Calculated properties

Task: estimate the HSE result for Fe3Pt (No. 139) (remark: doubtful: it includes the strain energy of another functional's geometry).
Answer: formation energy from the elements -0.2 eV atom⁻¹

Task: estimate the GGA-PBEsol result for ordered K0.5Na0.5GeAs (No. 156).
Answer: formation energy from the elements -0.3 eV atom⁻¹

Task: estimate the DFT-LDA result for ordered Ta0.5Nb0.5W (No. 225) (remark: doubtful: it includes the strain energy of another functional's geometry).
Answer: formation energy from the elements -0.1 eV atom⁻¹

Task: estimate the SG4 result for La2RhGa (No. 11) (remark: doubtful: it includes the strain energy of another functional's geometry).
Answer: formation energy from the elements -0.6 eV atom⁻¹

Q: What does HSE give for V6CrMo4In (No. 44)?
A: The formation energy from the elements is 0.0 eV atom⁻¹.

In the lab, GeP (C2/m) shows a formation enthalpy of -21 kJ/mol (298.15 K).
Q: What does r2SCAN+D3(BJ) give for GeP (R-3m)?
A: The formation energy from the elements is 0.0 eV atom⁻¹.

Task: estimate the r²SCAN result for TiWB2 (Pmc21).
Answer: formation energy from the elements -0.8 eV atom⁻¹

Task: estimate the GGA-PBEsol result for IrNiO4 (No. 13) (remark: doubtful).
Answer: formation energy from the elements -0.8 eV atom⁻¹